Simulation summary

According to SevenNet-l3i5 (machine-learned potential), Ca2Al2SiGeO8F2 (C2, No. 5) has a formation energy of -2.93 eV per atom.